Formula & Symmetry & Case & Method & Remark & Result \\
\hline
SnV8 (101) surface & I4/mmm, No. 139 & t_film = 11.5 Å & DFT-HSE06 & - & mean density of states in a window of roughly ±0.2 eV centred on EF 0.577 states/eV per atom \\
SnZnCa & F-43m, No. 216 & neutral zinc vacancy, 24-atom host supercell, chemical potentials taken from the elemental phases & SevenNet-0 (machine-learned potential) & - & energy of formation 0.48 eV \\
Cr2Si2O7 & C2/m, No. 12 & neutral silicon vacancy, supercell of 33 atoms & DFT-HSE06 & not the ground state; doubtful: a reported test of magnetic order or of stability may not show what is said of it & cell spin magnetic moment 14 μB \\
CoGdC2 & Cc, No. 9 & - & PBEsol+DMFT & - & max. long-lived d moment (PM state) 0.110 μB; largest instantaneous d-shell magnetic moment 1.414 μB; mass enhancement factor 1.206 \\